Simulation summary

| compound | space group | case | method | remark | result |
|---|---|---|---|---|---|
| hydrogen interstitial defect in amorphous In-Ga-Zn oxide of metal composition In:Ga:Zn = 2:1:2 | - | OH species in charge state +1, O–Zn bond length 1.92 Å, O–In bond length 2.18 Å, nonbonded H···O 1.77 Å to the next O | r2SCAN | a learned potential made the glass; this method's wavenumbers just missed their lab check | harmonic O-H stretching frequency 3226 1/cm; r(O–H) 0.990 Å; Bader atomic charge of H 0.60 e |
| tantalum nitride (TaN) | P-6m2 | random vacancies on the N sublattice, 2.9 defects per 100 lattice sites, i.e. 6% of the N sublattice | r²SCAN on PBEsol geometries | - | approximate relative contribution of tantalum to the PDOS at EF 94 %; approximate relative contribution of nitrogen to the PDOS at EF 6 % |
| non-crystalline SiC hydrogenated to 42 at.% H (cell formula Si40C44H60) | - | reaction Si-CH3 + HCl → Si-Cl + CH4 of one molecule with one Si-CH3 bond, at one 1.89 Å bond picked as typical, with the attacked Si bonded to 3 C and 1 Si, and the leaving C to 3 H and 1 Si at angles of 107°, 107° and 119° to the bond, with the molecule beside it, before it reacts | r²SCAN+rVV10 | the glass is a bond-switching model | r(Si_attacked–C_leaving) 1.89 Å; distance from the molecule-derived Cl to the attacked Si site 6.93 Å; separation of the migrating hydrogen from the molecule-derived chlorine 1.30 Å; r(leaving C···transferred H) 5.75 Å |
| Au diffusion along the Σ9 (221)[1-10] symmetric tilt grain boundary in fcc Cu | - | - | PBEsol | the same calculation in r2SCAN missed its lab check | migration energy of the Au–vacancy pair on Cu sites along [11-4] 0.93 eV; diffusion barrier of the Au interstitial or interstitialcy along [11-4] 0.87 eV |
| reaction Ti(cyclo[CCHCHCHCH])* → Ti* + cyclo[CCHCHCHCH]* on Si-terminated C54-TiSi2(111) | - | - | optB88-vdW//rev-vdW-DF2 | the same calculation in rev-vdW-DF2 missed its lab check | forward barrier Ea,fwd, referenced to the adsorbed reactant 2.28 eV |
| gas-phase dissociative electron attachment e⁻ + NiCl2(OMe2) → NiCl(OMe2)⁻ (as loosely held pieces) + Cl | - | - | r²SCAN-D4//ωB97X-D3(BJ) | not checked against measurements; a ground state's spin is unsure | thermochemical threshold at 0 K 3.24 eV |
| amorphous multicomponent oxide with In, Ga and Zn cations in a mole ratio of 2:1:1 | - | O atom (neighbours Ga at 1.83 Å (which has 4 O), Zn at 1.92 Å (4 O), In at 2.17 Å (5 O), In at 2.63 Å (6 O); 2.9 Å from the defect) at an O vacancy (charge +2; the missing O was bonded to 2 In and 1 Ga; nearest metals In at 2.3 Å, Ga at 2.4 Å, In at 2.4 Å, In at 2.7 Å and Ga at 3.5 Å) | r2SCAN | such values missed their lab check; a learned potential made the glass; includes a lasting rearrangement of the glass | ¹⁷O C_Q 4.31 MHz; EFG asymmetry parameter η 0.30 |
| monoclinic As2Te3 | - | point defect Sb(Te), 4i site, CN = 3 (As), mean d = 2.82 Å | HSE06 | - | distance between Sb and its nearest neighbor As in the +1 charge state 2.68 Å; off-center distance of the Sb dopant, charge state +1 0.51 Å; distance between Sb and its nearest neighbor As in the -1 charge state 2.66 Å; off-center distance of the Sb dopant, charge state -1 0.08 Å |
| 1L-SnTe in the SnS-type phase | - | at -2% strain along the armchair axis with the other axis held, in a form with no polar shift, on the polar form's lattice | HSE06 on r²SCAN+rVV10 geometries | not checked against measurements; rough at this method's coarser settings | E_tot w.r.t. the polar form 4.82 meV per 4-atom cell |
| reaction SiF2(NH2)2 + H3PO4 → NH3 + SiF2(NH2)(OP(O)(OH)2) in water | - | un-ionized molecules at 1 M in pure water, without explicit solvation | LC-ωPBE-D3(BJ)/SMD//B3LYP-D4 | checked against only a few measurements | G(products) − G(reactants) at 25 °C -22.9 kJ mol⁻¹ |
| bare monoclinic HfO2(-111) | - | ordered monolayer of the carboxylic acid C13H23F3O2 (R-COOH → RCOO* + H*, R = 12,12,12-trifluorododecyl, H* on a surface anion), 4.58 molecules per nm², 2 per cell | BEEF-vdW on rev-vdW-DF2 geometries | this kind of calculation missed its lab check; such changes were mostly too negative | WF shift vs. uncoated substrate (flat-band vacuum-level step) 1.40 eV |
| L12 ZrIr3 | Pm-3m | - | r²SCAN + Boltzmann transport | this method missed its lab check | resistivity due to electron-phonon scattering at 295 K 9.12 μΩ·cm; resistivity due to electron-phonon scattering at 373 K 11.8 μΩ·cm; resistivity due to electron-phonon scattering at 673 K 22.3 μΩ·cm |